Simulation summary

When a neutral As vacancy in Mo2AsS2 (P-1) (30-atom cell) is calculated with r2SCAN meta-GGA, the density of states within about 0.4 eV of the Fermi level is 0.327 states/eV per atom.
We ran DFT-LDA on I substituting for Te in tetragonal Y2TeSe (P4mm) (1 in 8) and found that its density of states within about 0.4 eV of the Fermi level is 0.530 states/eV per atom.
When BaCa2RuFe2O9 (P3m1) is calculated with r2SCAN meta-GGA, the density of states within about 0.4 eV of the Fermi level is 0.179 states/eV per atom, the spin polarisation near the Fermi level is 4.51 % and the largest spin moment on one atom is 3.546 μB.
We ran DFT-LDA on Pb at a substitutional site in tetragonal aluminum (I4/mmm) (1 in 36) and found that its density of states within about 0.4 eV of the Fermi level is 0.421 states/eV per atom.
When a neutral Mg-on-Zn antisite in MgLaPd2Zn (I-4m2) (25-atom cell) is calculated with r²SCAN+SOC, the density of states within about 0.4 eV of the Fermi level is 0.472 states/eV per atom.
When hexagonal WRh3 (P63/mmc) is calculated with r²SCAN+rVV10, the density of states within about 0.4 eV of the Fermi level is 0.676 states/eV per atom.
When monoclinic HfZrTi2Ni4Si4 (Cm) is calculated with DFT (PBEsol), the density of states within about 0.4 eV of the Fermi level is 0.694 states/eV per atom and the energy of mixing from HfTiNi2Si2 and ZrTiNi2Si2 in the Amm2 structure is 0.404 meV/atom.
We ran r2SCAN meta-GGA on Bi substituting for Ti in monoclinic TiAu4 (C2/m) (1 in 6) and found that its density of states within about 0.4 eV of the Fermi level is 0.534 states/eV per atom.
When Bi substituting for Sb in trigonal InAlPSb (P3m1) (5.56% Bi) is calculated with DFT (PBEsol), the density of states within about 0.4 eV of the Fermi level is 0.140 states/eV per atom.
We ran r2SCAN meta-GGA on a neutral vacant Cu site (next to 5 Al and 3 Ni) in monoclinic Pt2NiCu2Al7 (Cm) (36-atom cell) and found that its density of states within about 0.4 eV of the Fermi level is 0.411 states/eV per atom.
When tetragonal RhPt3 (P4/mmm) (under +2.4% of biaxial strain in the (001) plane) is calculated with r2SCAN meta-GGA, the density of states within about 0.4 eV of the Fermi level is 1.559 states/eV per atom.
We ran DFT-LDA on Ge at a substitutional site in fcc copper (1 in 27) and found that its density of states within about 0.4 eV of the Fermi level is 0.312 states/eV per atom.